Simulation summary

- breaking of the Ta-O bond in a cluster model of Ta2O5, TaO(OH)2-OTaO(OH)2, on reaction with H3PO4 in the aqueous phase, without additional explicit water molecules, etchant 1 mol L⁻¹, route in which the metal binds the incoming group first: ωB97M-V/SMD//B3LYP-D4 (remark: this method missed its lab check; the metal has fewer neighbors than in many solids, so may react far more easily than its film; the metal may hold too few waters; ωB97M-V's barriers on metals are below measured ones; forms with a further bridge, which can be much lower, were left out) contribution of the gas-phase electronic energy to Δ‡G at T = 25 °C 66.6 kJ/mol, continuum solvation correction ΔΔG_solv to the free-energy barrier at 25 °C -6.3 kJ/mol, vibrational zero-point term in the activation Gibbs energy at T = 25 °C -0.2 kJ/mol, thermal enthalpy contribution to ΔG‡ at 25 °C -4.7 kJ/mol, entropy term (-TΔS) of the free energy barrier at 25 °C 9.5 kJ/mol
- ALD surface step Ir(CH2CHCH2)(CO)3* + O* → Ir(CH2CHCH)(CO)3* + OH* on Ir(111) with 7.4 nm⁻² of preadsorbed O, surface cell area 1.61 nm²: rev-vdW-DF2 (remark: this method missed its lab check on clean surfaces' barriers; the barrier may be far too high, as the path may not begin at the reactant's lowest pose; the clean surface was searched harder than the layer; the clean surface's cell may differ in width; it binds differently on the clean surface) ΔE_a,app (covered − clean), with gas-phase reference states 2.36 eV
- gas-phase ion-pair formation e⁻ + W(CO)5(SMe2) → W(CO)4(SMe2)⁻ + CO⁺ + e⁻: ωB97M-V//ωB97X-D3(BJ) (remark: not checked against measurements) thermochemical threshold at 0 K 14.61 eV
- glassy Hf2Si2O5N2, reaction Hf-N + H2 → Hf-H + H-N of one molecule with one Hf-N bond, product of attack on Hf (linked to 5 O, 3 N) with N leaving (linked to 2 Si, 2 Hf, at 90°/97°/129° to the bond), for one representative linkage of 2.41 Å: r²SCAN+rVV10 (remark: a learned potential made the glass; other bonds change too; the attacked bond doesn't fully break; the search may have missed a lower form; the product is barely a minimum) Hf–N distance for the scissile bond (attacked to departing atom) 2.60 Å, distance of the molecule's attacking hydrogen atom from the attacked hafnium atom 2.20 Å, d(H_attacking–H_transferred) 1.13 Å, r(leaving N···transferred H) 1.12 Å
- adsorbed Al(CH3)3 on CoAl(110) (mixed Al/Co termination, CO precoverage 6.6 nm⁻²), surface cell area 0.91 nm²: rev-vdW-DF2 (remark: this method missed its lab check on clean surfaces; an adsorbed state may be short-lived; it may split as it lands; it binds differently on the clean surface) adsorption energy penalty vs. the clean surface (positive = weaker binding) 0.69 eV
- fragmentation of adsorbed SiI3N(CH3)2 into N(CH3)2 and SiI3 adspecies on Si-terminated Mo5Si3(110): harmonic transition-state theory on rev-vdW-DF2 (remark: this method missed its lab check on barriers; the path may rise further; only an estimate, as no saddle converged) log10 k_fwd (s⁻¹) at 200 °C 11.8, log10 k_fwd (s⁻¹) at 300 °C 11.8, log10 k_fwd (s⁻¹) at 400 °C 11.9, log10 of the reverse rate coefficient in s⁻¹ per surface site at 300 °C, for unit coverages of the reacting species -2.7, base-10 logarithm of the reactive sticking coefficient at 300 °C 0.0
- silylation channel of the gas-phase TaI5 + Si2Cl6 reaction leading to Ta(SiCl3)I4 + SiCl3I: transition-state theory with Eckart tunneling on PW6B95-D3(BJ)//ωB97X-D3(BJ) (remark: not checked against measurements) log10(k_∞/cm³ molecule⁻¹ s⁻¹) at 100 °C -37.7, log10(k_∞/cm³ molecule⁻¹ s⁻¹) at 200 °C -33.2, log10(k_∞/cm³ molecule⁻¹ s⁻¹) at 300 °C -30.3, log10(k_∞/cm³ molecule⁻¹ s⁻¹) at 400 °C -28.2
- zinc-blende GaAs in F-43m, O_As-Si_As associate, charge -1, spin 1/2, about C1 symmetry, nucleus: Si with 4 Ga at 2.37 to 2.42 Å, part of the defect, 4.53 Å from the atom with the most spin: HSE06 hybrid DFT (remark: this charge is never the stable one) ∫(ρ↑ − ρ↓) dV over the atom's Voronoi cell 0.008 electrons, p-orbital spin population in the atom's PAW sphere 0.003 electrons